DFT results

Task: estimate the HSE result for Al2CaSe4(100) (I422, no. 97) (7.4-Å-thick slab).
Answer: ionization energy 6.86 eV

Q: What does HISS give for CoMoVTi(110) (F-43m, no. 216) (8.4-Å-thick slab) (remark: doubtful: it includes the strain energy of another functional's geometry)?
A: The surface energy per unit area is 3.08 J m-2.

Q: What does GGA-PBEsol give for IrCrTi2 (Fm-3m, no. 225)?
A: The unit cell dimension a is 6.062 Å.

Q: What does HSE12 give for Bi2BaLi4 (R-3m, no. 166)?
A: The computed minimum direct energy gap is 1.385 eV and the orientationally averaged effective hole mass (harmonic average) is 0.239 mₑ.

Q: What does optPBE-vdW give for CrMo4V8(110) (C2/m, no. 12) (7.6-Å-thick slab)?
A: The N(E) within ~0.2 eV of E_F is 1.239 states/eV per atom.

Task: estimate the HISS result for K3OBr(100) (P4/mbm, no. 127) (14.5-Å-thick slab).
Answer: electron affinity (EA) 0.61 eV

Q: What does r2SCAN+rVV10 give for sulfur on the chlorine site in NbCl2BrI (Immm, no. 71) (1/12 substitution)?
A: The computed largest energy gap near the Fermi level is 0.989 eV and the computed gap between the highest occupied and lowest unoccupied levels is 0.989 eV.

Task: estimate the r²SCAN result for L12 Pd3V(111) (4.4-Å-thick slab).
Answer: E_vac − E_F 4.83 eV

Task: estimate the PET-MAD-S 1.6+D3(BJ) (machine-learned potential) result for SnTi2Hf2S10 (C2/m, no. 12).
Answer: modulus of rigidity (Hill average) 24.94 GPa, E_Hill 61.64 GPa and Poisson's ratio from the Hill-averaged bulk and shear moduli 0.236

Task: estimate the HSE result for Sc4AgCu2Ga (R-3m).
Answer: computed band-gap energy 0.00 eV

Q: What does vdW-DF3-opt2 give for Ta4Ca4SO13 (P1, no. 1) (near pair) (remark: doubtful: it includes the strain energy of another functional's geometry)?
A: The E(pair) − E(isolated defects) is -0.523 eV.

Task: estimate the MACE-MPA-0 (machine-learned potential) result for the (100) surface of Ta7Nb (I4/mmm) (11.6 Å film).
Answer: surface energy per unit area 2.19 J m-2

Task: estimate the HSE12 result for Co3MoTi4(110) (P4/mmm, no. 123) (6.4-Å-thick slab).
Answer: computed band-gap energy 0.00 eV

Task: estimate the optB88-vdW result for In2Rh(111) (Fm-3m, no. 225) (10.9-Å-thick slab).
Answer: computed band-gap energy 0.00 eV

Q: What does r²SCAN give for indium on the gallium site in Ga2MgSiN4 (I-42m, no. 121) (1/10 substitution)?
A: The ΔE_sub is 1.40 eV.

Q: What does optB88-vdW give for CdAg2SiS3Te(010) (Cm, no. 8) (3.9-Å-thick slab) (remark: doubtful: it includes the strain energy of another functional's geometry)?
A: The surface energy per unit area is 0.53 J m-2.

Q: What does GGA-PBEsol give for a neutral zinc antisite on the aluminum site in AlZn2CaSi (I-4m2, no. 119) (25-atom supercell, referenced to the pure elements)?
A: The formation energy is 0.09 eV.

Task: estimate the r2SCAN+rVV10 result for a two-dimensional structure of Ta2MnF12 (P-1, no. 2) (2L).
Answer: total magnetic moment per atom 0.33 μB/atom

Task: estimate the Stillinger-Weber (force field) result for ordered CdS0.6Te0.4 (Imm2, no. 44).
Answer: frequency of the lowest Γ-point optical mode (negative values denote imaginary frequencies) 54.51 cm⁻¹

Task: estimate the GGA-PBEsol result for LaCa4Sr2 (P3m1, no. 156).
Answer: N(E) within ~0.2 eV of E_F 1.447 states/eV per atom, modulus of rigidity (Hill average) 7.08 GPa, E_Hill 18.64 GPa, C11 27.11 GPa, C12 15.33 GPa and C13 8.37 GPa

Q: What does r²SCAN give for a neutral Si-on-Sn antisite in SnSi4 (Cm) (30-atom cell)?
A: The mean outward NN displacement Δr around the defect is -0.177 Å and the maximum atomic displacement in the host lattice is 0.197 Å.

Task: estimate the r²SCAN result for CoIrTiSi(110) (F-43m, no. 216) (8.3-Å-thick slab) (remark: not the ground state).
Answer: surface energy per unit area 2.07 J m-2

Q: What does HSE06+D3 give for a two-dimensional structure of Bi2S2Te (R3m, no. 160) (thickness 1 layer) (remark: doubtful)?
A: The ionization energy is 6.70 eV.

Task: estimate the vdW-DF-C09 result for a neutral Sr vacancy (10-fold site) in Sr3AlO4H (I4/mcm) (36-atom cell) (remark: doubtful: the moment doesn't fit the electron count, so bands are partly filled on this k-mesh).
Answer: total magnetization of the cell 1.778 μ_B and largest on-site spin moment 0.159 μ_B